Calculated properties

Zr on Ga's site next to interstitial O in β-Ga2O3 (C2/m) (charge 0, spin 1/2, on the Ga site with 6 O at a mean 2.00 Å, about C1 symmetry, nucleus: Ga with 5 O at 1.86 to 2.00 Å, 2.0 Å from the atom with the most spin) was studied in PBEsol on HSE06 geometries (remark: this charge is never the stable one), where its ⁶⁹Ga quadrupole coupling constant equals 20.9 MHz and its N↑ − N↓ in the atom's Voronoi cell equals -0.006 electrons.
Within HSE06 hybrid DFT, the (H_{i}–Ca_{Hf}) defect complex in monoclinic hafnium(IV) oxide (P2_1/c) (spin magnetic moments of 1 and 0 μB in charge states -2 and -3, respectively, metastable in charge state -2) (remark: one charge is never the lowest (negative U); the pair isn't bound at some charges; the host also self-traps holes; such energies were too low in their lab check) is found to have a photon energy of vertical emission on hole capture at charge -3, if radiative of 1.33 eV and a Franck-Condon photoionization energy for hole release from charge -2 of 5.26 eV.
Within RPBE//r²SCAN+rVV10, the reaction Ga* + 3 F* + 2 PMe3(g) → GaF3(PMe3)2(g) at the added Ga atom (originally bonded to 6 F) on GaF3(01-12) with a single GaF3 unit added (2.01 nm² supercell) (remark: not checked against measurements) is found to have an overall reaction energy per atom removed of -0.79 eV.
Within r2SCAN meta-GGA, an O atom (bonded to 2 In and 2 Ga; 3.36 Å from the defect) at an O vacancy (charge +2; the missing O was bonded to 1 In and 2 Ga; nearest metals Ga at 2.4 Å, In at 2.5 Å, Ga at 2.5 Å, In at 3.1 Å and Ga at 3.6 Å) in amorphous In-Ga oxide (In:Ga = 1:2) (remark: not checked against measurements; a learned potential made the glass; includes a lasting rearrangement of the glass; without the cell's charged background, about 0.2 eV higher per unit of positive charge; with the core hole its sign may differ) is found to have an initial-state O 1s core-level binding energy shift relative to the O average in the defect-free film of 0.71 eV and an initial-state O 1s core-level binding energy shift relative to the same atom in the defect-free structure of 0.15 eV.
The Ag_{Al} defect in alpha-aluminum(III) oxide (total magnetic moment 0 μB for q = +2 and 1 μB for q = +1) was studied in DD-r²SCAN (remark: a lower electronic state was found; such values missed their lab check), where its ΔE_rel at q = +2, initial geometry q = +1 equals 1.08 eV, its Huang–Rhys factor in charge state +2, starting from the geometry of charge state +1 equals 15, its effective phonon energy at charge +2, +2/+1 configuration coordinate equals 62 meV, its ΔE_rel at q = +1, initial geometry q = +2 equals 1.22 eV, its Huang–Rhys factor in charge state +1, starting from the geometry of charge state +2 equals 17 and its effective phonon energy at charge +1, +2/+1 configuration coordinate equals 63 meV.
Within r²SCAN on HSE06 geometries, the Re_{Si} defect in low quartz (silicon(IV) oxide) (charge 0, spin 1/2, about C2 symmetry, nucleus: O with 2 Si at 1.61 Å, 3.89 Å from the atom with the most spin, mean of 2 alike) is found to have a ¹⁷O quadrupolar coupling constant CQ of -5.24 MHz and a N↑ − N↓ in the atom's Voronoi cell of 0.001 electrons.
Within harmonic transition-state theory on rev-vdW-DF2, the reaction Ru(C2H5)Cp(CO)2* → RuCp(CO)2* + C2H5* on Ru(10-15) precovered with 8.9 NH per nm² (supercell area of 1.69 nm²) (remark: this method missed its lab check on clean surfaces' barriers; may be too fast, as any rise to the separated fragments isn't counted) is found to have a log10 kf(200 °C) in s⁻¹ of -4.1, a log10 kf(300 °C) in s⁻¹ of -1.1, a log10 kf(400 °C) in s⁻¹ of 1.0 and a log10(sr) at 300 °C, with sr the reactive sticking coefficient without blocking by the layer of -7.0.
a free-standing (110) film of 8 cation layers cut from monoclinic (P21/c) Hf0.5Zr0.5O2 (Hf and Zr in alternate planes, with 3 NH3 taken up on each face per 38 Å² cell) was studied in r²SCAN+rVV10 (remark: not checked against measurements; some molecules are loosely bound and turn easily; sensitive to the arrangement of H), where its relative change in interlayer spacing from the bulk value for cation layers 1 and 2 (layer 1 at the face with the higher vacuum level) equals -4.9 %, its relative change in interlayer spacing from the bulk value for cation layers 2 and 3 (layer 1 at the face with the higher vacuum level) equals 1.9 %, its relative change in interlayer spacing from the bulk value for cation layers 3 and 4 (layer 1 at the face with the higher vacuum level) equals -1.3 %, its relative change in interlayer spacing from the bulk value for cation layers 4 and 5 (layer 1 at the face with the higher vacuum level) equals 0.8 %, its relative change in interlayer spacing from the bulk value for cation layers 5 and 6 (layer 1 at the face with the higher vacuum level) equals -1.4 % and its relative change in interlayer spacing from the bulk value for cation layers 6 and 7 (layer 1 at the face with the higher vacuum level) equals 1.8 %.
A Ga atom (bonded to 4 O; 2.41 Å from the defect) at an O vacancy holding one H (charge -1; as H on metal; the missing O was bonded to 3 Ga; nearest metals Ga at 1.4 Å, Ga at 1.9 Å, Ga at 2.0 Å, Ga at 3.2 Å and Ga at 3.5 Å) in amorphous ternary oxide containing indium and gallium in a mole ratio of 1 to 5 was studied in LAK on r²SCAN geometries (remark: such values missed their lab check; a learned potential made the glass; metals trap two of the electrons, and in HSE06 such forms are almost never as stable as charge +1; the sign means little, as η is near 1), where its gallium-71 quadrupolar coupling C_Q equals -12.9 MHz.
Within RPBE//r²SCAN+rVV10, the etch step (*N)3SiF + HCl(g) → (*N)2SiClF + *NH (HCl breaking the Si-N back bond) on a-Si3N4 surface model with 4.3 NH2 sites and 4.3 NH sites per nm² (at the Si atom initially bonded to one F (1.60 Å) and three N (1.73, 1.76, 1.78 Å), 1.73 Å bond cleaved, 1.16 nm² surface cell) (remark: not checked against measurements; one patch of a glass that a learned potential made; one site of one small amorphous model; the surface is metastable, as it has a lower form) is found to have an energy of reaction from isolated reactants to product at the most favorable site sampled of -0.83 eV.
Within r2SCAN meta-GGA, an O atom (bonded to 2 In and 2 Zn; 2.82 Å from the defect) at an O vacancy (charge 0; the missing O was bonded to 3 In and 1 Zn; nearest metals In at 2.1 Å, Zn at 2.1 Å, In at 2.1 Å, In at 2.4 Å and In at 3.8 Å) in amorphous ternary oxide containing indium and zinc in a mole ratio of 5 to 1 (remark: such values missed their lab check; a learned potential made the glass; it may ionize in a larger cell) is found to have a ¹⁷O NMR quadrupolar coupling parameter C_Q of 3.80 MHz and an asymmetry ηQ of the quadrupole coupling tensor of 0.56.
Within RPBE//rev-vdW-DF2, TiF4 adsorbed on Al-terminated Al3Ti(110) precovered with 7.1 CH3 per nm² (1.4 nm² cell) (remark: the same calculation in rev-vdW-DF2 missed its lab check on clean surfaces; the surface itself rearranges; the layer rearranges into a lower form than its reference; an adsorbed state may be short-lived; the layer has a lower arrangement that the search missed; the search may have missed a lower arrangement of the layer; the layer is metastable) is found to have an energy of adsorption (negative = exothermic) of 0.28 eV and an adsorption energy penalty vs. the clean surface (positive = weaker binding) of 1.52 eV.
Within HSE06 hybrid DFT, an O atom (bonded to 1 H at 0.97 Å and 2 Hf at 2.24 to 2.31 Å; bonded to the added H; 0.3 Å into the amorphous HfO2 from the interface) at an O vacancy with added 2 H (charge +4; 0.5 Å into the amorphous InGaZn4O7 from the interface) in a stack of amorphous InGaZn4O7 capped with amorphous HfO2 (remark: one small model of the interface; includes a wider rearrangement of the stack; an unsure alignment; atoms move off their sites; the passivant doesn't stay bonded at the defect; the defect has rebonded away from its first site) is found to have an IAO-derived net atomic charge q(O) in the ground state of -0.84 e.
vapor-phase Cr(CO)5(NH3) splitting into neutral Cr(CO)5 and NH3 fragments was studied in PBE0-D3(BJ)//ωB97X-D3(BJ) (remark: not checked against measurements), where its bond dissociation energy D_0 equals 1.23 eV.
The reaction Sn* + N2H4(g) → Sn(N2H4)* at a top Sn atom (originally bonded to 6 F) on (001) surface of SnF4 (1.65 nm² supercell) was studied in RPBE//r²SCAN+rVV10 (remark: not checked against measurements), where its ΔE_rxn for the ligand-uptake step equals -1.44 eV.
the reaction CCHC* → CHC* + C* on Rh(111) precovered with 6.0 N per nm² (1.01 nm² cell) was studied in RPBE//rev-vdW-DF2 (remark: not checked against measurements; the layer has a lower arrangement that the search missed), where its reaction energy with each species adsorbed separately equals 0.77 eV.
The (Na_{i}–Au_{Si}) defect complex in diamond cubic elemental silicon (Fd-3m) (charge +1, spin 1/2, about Cs symmetry, nucleus: Si with 4 Si at 2.35 to 2.36 Å, 3.77 Å from the atom with the most spin, mean of 2 alike) was studied in HSE06 hybrid DFT (remark: the ground state is unsure; the isotropic part lacks core polarization), where its ²⁹Si isotropic hf coupling (Axx + Ayy + Azz)/3 equals -15.7 MHz and its ²⁹Si dipolar hyperfine coupling T (A∥ = a_iso + 2T) equals -4.64 MHz.
Within r2SCAN meta-GGA, ScN (Fm-3m) (in tension along [111], other stresses relaxed) (remark: past the first instability in r2SCAN) is found to have an effective elastic modulus of the slowest sound wave at tensile strain ε = 10% of 65.4 GPa, an effective elastic modulus of the slowest sound wave at tensile strain ε = 12.5% of 43.6 GPa, an effective elastic modulus of the slowest sound wave at tensile strain ε = 20% of -15.6 GPa and an effective elastic modulus of the slowest sound wave at tensile strain ε = 32.5% of -89.8 GPa.
The Pd_{Ga} defect in ordered Ga0.5Al0.5Sb (P-4m2) (atomically ordered alloy) was studied in DD-RSH-CAM (remark: a further charge may be stable), where its lowest stable net charge equals -2 e.
Within r²SCAN+rVV10, an N atom (bonded to 2 C and Ti; one of 2 alike) of intact adsorbed Ti(NMe2)4 on bare Al(111) (coverage 0.91 per nm²) (remark: partly dissociated, with a bond stretched by over 18%) is found to have an internuclear distance of the nitrogen-carbon bond of 1.45 angstrom, an internuclear distance of the nitrogen-titanium bond of 1.91 angstrom and a vertical distance above the highest heavy atom of the adsorbate-free surface of 4.0 angstrom.
Within optB86b-vdW on r²SCAN geometries, Cr on Al's site in Mo3Al (Pm-3n) is found to have a magnetic moment on the Cr atom of 0.79 μB.
Within LAK on r²SCAN geometries, an H atom (neighbours In at 1.76 Å (which has 4 O), Zn at 1.93 Å (3 O); nearest O at 2.67 and 2.92 Å) at an O vacancy holding one H (charge 0; as H on metal; the missing O was bonded to 1 In, 1 Ga and 1 Zn; nearest metals In at 2.1 Å, Zn at 2.1 Å, Ga at 3.0 Å, Ga at 3.5 Å and Zn at 3.7 Å) in InGaZnO4 (amorphous, low density, 4.75 g/cm³) (remark: a learned potential made the glass; this form is never the stable one in HSE06) is found to have a l = 0 component of the spin population in the atom's PAW augmentation sphere of 0.001 electrons.
Within PBEsol on HSE06 geometries, the (Si_{Zr}–Nb_{Zr}) defect complex in monoclinic zirconium(IV) oxide (charge 0, spin 1/2, about C1 symmetry, nucleus: Zr with 7 O at 2.03 to 2.31 Å, 3.94 Å from the atom with the most spin) (remark: hardly checked against measurements for such a metal; the isotropic part lacks core polarization) is found to have a b(⁹¹Zr) (axial hf coupling, A∥ = a + 2b) of -0.64 MHz.
Within r²SCAN with semicore states, a Zn atom (bonded to 4 O at 1.90 to 2.02 Å) in amorphous ternary oxide containing indium and zinc in a mole ratio of 1 to 1 (no defects, quench #7) (remark: such values missed their lab check; a learned potential made the glass) is found to have a ⁶⁷Zn C_Q of 14.2 MHz.
the gas-phase silylation Al(CH3)2Cl + Si2Cl6 → Al(SiCl3)(CH3)Cl + SiCl3CH3 was studied in ωB97X-D3(BJ), where its Al–C bond distance (reacting bond, first reactant) equals 1.94 angstrom, its Mayer bond order of the first reactant's reacting aluminum–carbon bond equals 1.10, its first reactant's Hirshfeld charge on aluminum equals 0.58 e, its reacting Si–Si bond distance in reactant 2 equals 2.31 angstrom, its bond order (Mayer) of the second reactant's Si-Si bond involved in the reaction equals 0.90 and its Hirshfeld charge of the reacting Si atom in the second reactant equals 0.24 e.
the aqueous oxidation of the Si-Si bond of Si(SiH3)2F-SiH3 (a silicon cluster model) by H2O2 with F⁻ (nonconcerted oxidation, 3 additional explicit H₂O, 1 M preformed etchant complex) was studied in ωB97M-V/SMD//B3LYP-D4 (remark: this method missed its lab check), where its Δ‡G at 25 °C (greatest increase from the reactants or any preceding local minimum) equals 50.2 kJ mol⁻¹ and its log10 of the pseudo-first-order Eyring rate constant per bond in s⁻¹ at 25 °C and 1 mol/L preassociated etchant equals 4.0.
An O atom (neighbours Zn at 2.00 Å (which has 4 O), In at 2.14 Å (6 O), In at 2.18 Å (6 O), In at 2.18 Å (5 O)) in amorphous In-Ga-Zn oxide (In:Ga:Zn = 4:1:1) (defect-free, quenched sample 5, 1 eV broadening, energy scale calibrated to ZnO's measured peak) was studied in LAK with a full core hole on r²SCAN geometries (remark: not checked against measurements; a learned potential made the glass), where its O K-edge XAS peak cross-section (1st of 3 peaks) equals 0.78 Mb, its O K-edge absorption cross section at the 2nd of 3 peaks equals 0.75 Mb and its O K-edge XAS peak height (absolute cross section, 3rd of 3 peaks) equals 0.76 Mb.
Within rev-vdW-DF2//r²SCAN+rVV10, CF2 on Ge(100)(2×1) with a single SH and a single H on each dimer, the SH groups aligned on one side of the row (intact molecule, surface coverage 0.78 nm^-2) (remark: not checked against measurements; at best metastable, as a reacted form is lower in r2SCAN+rVV10) is found to have an adsorption energy, defined as E(adsorbate/surface) − E(surface) − E(free adsorbate) of -0.23 eV.
Within r²SCAN+rVV10, a bilayer of MoSSe (S-Mo-Se from the bottom) on MoSSe (Se-Mo-S from the bottom) sliding from AbA BcB to AbA CaC stacking (at +4% biaxial strain, sites lettered from the bottom, anions in capitals) (remark: not checked against measurements) is found to have a lattice parameter fixed to that of the isolated monolayer at the same strain of 3.365 angstrom, an absolute electrostatic potential step across an isolated MoSSe layer on this lattice of 0.704 V, a Δ(V_vac,top − V_vac,bottom) of 150.8 mV, a switchable 2D polarisation (half the magnitude of the change in vertical dipole per unit area) of 0.667 pC/m, an interlayer BE of 20.84 meV Å⁻² and an energy barrier for interlayer sliding of 18.15 meV per unit cell.
Within DFT (PBEsol), La-doped polar orthorhombic HfO2 (Pca2₁) with La on 6.25% of cation sites and charge-compensating vacancies on 1.56% of O sites ((111) thin film, in-plane biaxial strain +1%, one Hf30La2O63 quasirandom supercell, homogeneous ferroelectric switching along the polar/spacer layer-exchange path) (remark: the same calculation in r2SCAN+rVV10 missed its lab check; real films switch at far lower fields) is found to have an intrinsic coercive field from the maximum slope of the switching path, forward of 14.2 MV/cm and an intrinsic switching field from the maximum slope of the energy path, backward of 8.3 MV/cm.
Within r2SCAN meta-GGA, an O atom (neighbours Ga at 1.80 Å (which has 4 O), Ga at 1.89 Å (5 O), Zn at 1.99 Å (5 O); 2.7 Å from the defect) at interstitial H (charge -1; as H on metal; nearest metals Ga at 1.6 Å, Ga at 2.5 Å, Zn at 2.7 Å, Ga at 2.8 Å and Zn at 3.0 Å) in amorphous ternary oxide containing gallium and zinc in a mole ratio of 1 to 1 (remark: not checked against measurements; a learned potential made the glass; usually not the lowest form at this charge; includes a lasting rearrangement of the glass; without the cell's charged background, about 0.2 eV higher per unit of positive charge; with the core hole its sign may differ) is found to have an initial-state O 1s core-level binding energy shift relative to the O average in the defect-free film of -0.80 eV and an initial-state O 1s core-level binding energy shift relative to the same atom in the defect-free structure of -1.07 eV.
interstitial hydrogen in amorphous indium gallium zinc oxide (In:Ga:Zn = 2:3:1) (averaged over 8 sites with In1Ga1 surroundings) was studied in HSE06 hybrid DFT (remark: a learned potential made the glass; not checked against measurements; in r2SCAN it would probably ionise first at some sites), where its lowest barrier for a single H hop between metal atoms, charge state -1 equals 0.91 eV.